We ran r2SCAN+SOC on monoclinic ordered CaAuMg0.5Zn1.5Ga in C2, monoclinic (remark: doubtful: the cell and its end members may not have kept one structure) and found that its ΔH_mix relative to CaAuZn2Ga (I4mm) and CaAuMg2Ga (I4mm) is -2.156 meV per atom.